DFT results

MnZr₃ [Cmmm, orthorhombic] (with the lattice vectors of Ti₃Mn) was studied in DFT-PBE, where its average nearest-neighbor distance equals 2.510 Å and its avg. 1NN shell distance (Zr site) equals 2.881 Å.
Within PBE+U, Na3Ca2VO6 [Fddd] is found to have a cell parameter a of 6.578 Å, a b of 9.383 Å and a lattice constant c of 19.44 Å.
EuO₂Sr [P2/m, monoclinic] (uniaxially strained by +2.4% along [001]) was studied in DFT-PBE, where its density of states within about 0.4 eV of the Fermi energy equals 0.542 states/eV per atom, its spin polarization ratio near the Fermi energy equals 81.70 %, its largest on-site spin moment equals 6.596 Bohr magnetons, its strain energy equals 4.156 meV/atom and its uniaxial normal stress (compression negative) equals 3.359 GPa.
Within DFT (LDA), a sheet of In₆S₂Se₃Te (biaxially strained in plane by +1.2%) is found to have an IP of 5.98 eV.
Co₂IrRh [Cm, monoclinic] was studied in PET-OMat-S (machine-learned potential), where its average volume per atom equals 12.6 Å³/atom.
In3PAs2 [Pmm2] (+2% biaxial strain in the (001) plane) was studied in DFT-PBEsol, where its strain energy equals 4.677 meV/atom and its mean in-plane stress σ_∥ (positive = tensile) equals 1.396 GPa.
CuCr2S4 [P2/m] was studied in DFT-PBE, where its density of states within about 0.2 eV of the Fermi energy equals 0.537 states/eV per atom, its spin polarization ratio near the Fermi energy equals 83.62 %, its largest on-site spin moment equals 2.681 Bohr magnetons and its relative energy vs. the Fd3̄m polymorph equals 107.8 meV/atom.
Within PET-OMAD-S+D3(BJ) (machine-learned potential), Cd₄Te₇Zn₃ [Imm2, orthorhombic] is found to have an E_f of -0.28 eV/atom.
AsBaCaI [Pmm2, orthorhombic] was studied in DFT-r2SCAN, where its average volume per atom equals 48.0 Å³/atom.
Within PBE+D3(BJ), AgCuF₂ [P4/mmm, tetragonal] is found to have an average volume per atom of 13.6 Å³/atom.
CNRuTa [P3m1, trigonal] was studied in SevenNet-0 (machine-learned potential) (remark: doubtful: it relaxed to a cell whose proportions differ from the given one's by over 8%), where its E_f equals -0.19 eV/atom.
SiTi [P6₃/mmc, hexagonal] was studied in TPSS (remark: doubtful: it includes the strain energy of another functional's geometry), where its relative energy vs. the Cmmm polymorph equals 563.3 meV/atom.
Within DFT-PBEsol, ordered PdGe₀.₅Si₀.₅ [Pmc2₁, orthorhombic] ((001) biaxial strain, ε = -1.5%) is found to have a longest Si bond length in the first coordination shell of 2.864 Å and a perpendicular strain ε_⊥ along the (001) normal of 1.845 %.
Within HSE06@PBE, LiO₆RbTa₂ [R32, rhombohedral] (with the lattice vectors of KLiTa₂O₆) is found to have a calculated E_g (direct) of 4.280 eV.
B₄Co₃Fe [Pm, monoclinic] was studied in DFT-PBE, where its cell parameter a equals 3.941 Å, its b equals 3.034 Å, its lattice constant c equals 5.212 Å, its theoretical density equals 7.350 g/cm³, its average nearest-neighbor distance equals 1.961 Å and its β (conventional cell) equals 90.32 deg.
Within SevenNet-0 (machine-learned potential), HfO₈SiSn₂ [P3m1, trigonal] (remark: without LO-TO splitting) is found to have a highest-frequency Γ mode without LO–TO splitting of 1068 1/cm.